Crystal; Symmetry; Case; Method; Remark; Result
Ge3Si2C; P3m1; neutral Si-on-Ge antisite (next to 1 C), 54-atom cell, from the pure elements; r2SCAN; -; E_form -0.5 eV
monoclinic Fe2 O5 Ti1; C2/c; Zr incorporated on the Ti sublattice, 1 in 4; r2SCAN; -; "net spin magnetisation per cell 0.000 μ_B; maximum local spin moment 3.850 μ_B"
monoclinic In2 Se6 Ti3; C2/m; vanadium incorporated on the Ti sublattice (site 2 of 2), 1 in 9; PBEsol; -; "density of states within about 0.4 eV of the Fermi energy 0.544 states/eV per atom; spin polarization ratio near the Fermi energy 1.98 %; net spin magnetisation per cell 1.935 μ_B; maximum local spin moment 1.658 μ_B"
Ca2Cu4GeAs3; C222; Pb substituting for As (4-fold site), 1 in 9; r2SCAN; -; "lattice parameter a 5.800 Å; b-axis length 5.857 Å; c 10.48 Å; mean dopant-site bond length (CN = 4) 2.668 Å; ΔV/V (per-atom volumes) 2.179 %"
Ba1 Fe2 H6; -; thin film exposing the (10-11) face, about 9 Å thick (on the ordered crystal's own axes), with F for the outermost H; PBEsol; -; "thickness d from the bottommost to the topmost atom 8.499 Å; first-neighbor distance from a substitutional site to the film's host atoms 1.919 Å"
hexagonal Al3 Ir2 Rh1 Zr3; P-62m; (10-10) face, 18.3 Å film; MACE-MPA-0 (machine-learned potential); -; surface formation energy 1.9 J m⁻²
hexagonal Ge2 Pd1 Y3 Zn3; P-62m; (10-10) face, 11.8 Å film; r2SCAN; -; density of states within about 0.2 eV of the Fermi energy 0.441 states/eV per atom
Mo6BiSe8; R-3; W substituting for Mo, 1 in 12; r2SCAN; -; mean dopant-site bond length (CN = 9) 2.640 Å
MgZnSi2P4; I-4; Sn substituting for P, 1 in 16; LDA; doubtful; "net spin magnetisation per cell 0.256 μ_B; maximum local spin moment 0.126 μ_B"
rhombohedral N1 V2 Zn1; R-3m; neutral antisite vanadium on the Zn sublattice, 28-atom cell, from the pure elements; WC; doubtful: it includes the strain energy of another functional's geometry; E_form 0.0 eV
orthorhombic S3 Se1 Sn1 V1; Ima2; Cl incorporated on the Se sublattice, 16.7% Cl; r2SCAN; -; "density of states within about 0.4 eV of the Fermi energy 0.386 states/eV per atom; spin polarization ratio near the Fermi energy 75.36 %; net spin magnetisation per cell 7.004 μ_B; maximum local spin moment 1.434 μ_B"
trigonal B1 Hf4 In2 N1; P-3m1; Al incorporated on the B sublattice, 1 in 4; rev-vdW-DF2; -; density of states within about 0.4 eV of the Fermi energy 0.447 states/eV per atom
tetragonal Bi2 Ca1 Cd1 N1 P1 Sr4; P4mm; -; PBEsol; doubtful: the cell and its end members may not have kept one structure; energy relative to the composition-weighted average of Sr4CaCdN2Bi2 and Sr4CaCdP2Bi2 in their P4/mmm forms 18.09 meV per atom
2H-MoSSe; P63mc; sheet, 1 layer; LDA; -; cleavage energy 0.3 J m⁻²
orthorhombic Ge1 Sc1 Se3; Cmc21; -; vdW-DF-C09; -; density of states within about 0.2 eV of the Fermi energy 0.292 states/eV per atom
rhombohedral Bi1 C3 Ti4; R-3m; neutral vacancy on the Bi sublattice, 32-atom cell; HSEsol; doubtful: the average over energy may be far from the value at the Fermi level itself, and can even change the other way; density of states within about 0.4 eV of the Fermi energy 0.416 states/eV per atom
Zr3Sn; Cmcm; (001) surface, 7.7 Å film; HSE06; -; density of states within about 0.2 eV of the Fermi energy 0.959 states/eV per atom
monoclinic Cu2 Ni1 Sn4; C2/m; (001) face, 15.4 Å film; LDA; -; density of states within about 0.2 eV of the Fermi energy 0.404 states/eV per atom
CaRhGeSi2; I4mm; -; r2SCAN; -; density of states within about 0.2 eV of the Fermi energy 0.377 states/eV per atom
tetragonal Fe4 Mn3 Ni4 Pd3; P4mm; Cu incorporated on the Ni sublattice (site 4 of 4), 25% Cu; PBEsol; -; "density of states within about 0.4 eV of the Fermi energy 0.914 states/eV per atom; spin polarization ratio near the Fermi energy -41.59 %; net spin magnetisation per cell 24.83 μ_B; maximum local spin moment 3.682 μ_B"
tetragonal Cu8 Sn1; I4/mmm; (100) face, 7.8 Å film; r2SCAN+D3(BJ); -; calculated VBM–CBM gap 0.0 eV
Zr3TiV8N4; I4mm; -; r2SCAN; -; volume per atom 13 Å3/atom
Ta2NbFe8Ga; P3m1; -; PBEsol; doubtful; "density of states within about 0.4 eV of the Fermi energy 1.192 states/eV per atom; spin polarization ratio near the Fermi energy -3.42 %; maximum local spin moment 1.170 μ_B"
monoclinic Al5 As4 N1; Cm; (010) face, 7.7 Å film; HSE06; -; electron affinity (EA) 3.8 eV